| Formula | Space group | Case | Method | Remark | Result |
|---|---|---|---|---|---|
| galena (PbS) | Fm3̄m, No. 225 | interstitial Cr (Crᵢ) | r²SCAN+rVV10 with HSE06 band edges | further charges may be stable | zero-phonon line for electron capture in charge state +2 0.48 eV; relaxation energy for electron capture in charge state +2 0.34 eV; average phonon energy ⟨ħω⟩ for electron trapping at a defect of charge +2 22 meV; lower-bound Huang-Rhys factor for capture of an electron by the defect with charge +2 15.6; classical electron capture barrier ΔEb (initial charge +2) 0.02 eV |
| orthorhombic SrSnO₃ | Pnma, No. 62 | (100) slab, O termination above SrSnO | r2SCAN | - | surface formation energy 1.44 J/m2 |